First-principles data

the (001) orthorhombic BCd₂InO₅ surface (Pbam) was studied in r²SCAN, where its surface formation energy equals 0.90 J/m2.

The (100) surface of Na2S2O7 (P-1) was studied in r²SCAN, where its surface formation energy equals 0.27 J/m2.

the (10-11) hexagonal zirconium monophosphide surface was studied in r²SCAN, where its surface formation energy equals 1.60 J/m2.

the (10-11) trigonal AuMgTe₂ surface (P-3m1) was studied in r2SCAN+rVV10 (remark: perhaps lowered by a distortion), where its surface formation energy equals 0.22 J/m2.

Within r²SCAN, the (011) monoclinic Co₂Nb₂NiSi₃Ti surface (P2₁/c) (no spin) is found to have a surface formation energy of 2.68 J/m2.

the (131) orthorhombic B₃ScW surface (Cmcm) was studied in r²SCAN, where its surface formation energy equals 2.63 J/m2.

Within r2SCAN+rVV10, the (100) surface of Sr4LaAsSe4 (I4/m) is found to have a surface formation energy of 0.70 J/m2.

Within r²SCAN, the (010) triclinic N₁₈Ta₃₅W surface (P1) is found to have a surface formation energy of 2.86 J/m2.

the (011) α-copper metavanadate surface was studied in r2SCAN+U+rVV10, where its surface formation energy equals 1.14 J/m2.

the (001) orthorhombic Ba₆Bi₂Pt surface (Immm) was studied in r2SCAN+rVV10, where its surface formation energy equals 0.41 J/m2.

Within r²SCAN, the (110) surface of LiAlC (F-43m) is found to have a surface formation energy of 1.61 J/m2.

Within r²SCAN, the (10-1) monoclinic Ir₈O₃₀Rb₁₅Sc₇ surface (C2/m) (remark: perhaps lowered by a distortion) is found to have a surface formation energy of 0.83 J/m2.

the (11-20) rhombohedral Ge₄MgNi₇O₁₆ surface (R-3m) was studied in r²SCAN, where its surface formation energy equals 1.96 J/m2.

Within r²SCAN, the (103) surface of BaLa2Cu2O7 (I4/mmm) is found to have a surface formation energy of 1.16 J/m2.

the (221) monoclinic Ge₆Lu₂Pt surface (C2/m) was studied in r²SCAN, where its surface formation energy equals 1.05 J/m2.

the (310) orthorhombic HgMg₂S₃ surface (Cmc2₁) was studied in r2SCAN+rVV10, where its surface formation energy equals 0.58 J/m2.

Within r²SCAN, the (110) tetragonal FLiMgO surface (P4/mmm) is found to have a surface formation energy of 0.90 J/m2.

the (310) monoclinic BiCo₃Sn₂TaTiV surface (Cm) (no spin) was studied in r²SCAN (remark: may be polar), where its surface formation energy equals 2.13 J/m2.

The (1-12) surface of Mg5Sb4O15 (P1) was studied in r²SCAN (remark: may be polar), where its surface formation energy equals 1.58 J/m2.

Within r2SCAN+rVV10, the (21-30) surface of KCu2Au3 (P6/mmm) is found to have a surface formation energy of 1.09 J/m2.

the (40-1) monoclinic Au₇Cu₁₁Si₂ surface (Cm) was studied in r²SCAN, where its surface formation energy equals 1.22 J/m2.

the (10-1) monoclinic Ge₂O₇Rb₂Si surface (P2₁) was studied in r2SCAN+rVV10, where its surface formation energy equals 0.81 J/m2.

The (012) surface of Y2PdGa (P21/m) was studied in r²SCAN (remark: perhaps lowered by a distortion), where its surface formation energy equals 1.04 J/m2.

the (100) orthorhombic BiHf₂LuPt₃Sn₂ surface (C222₁) was studied in r²SCAN, where its surface formation energy equals 1.54 J/m2.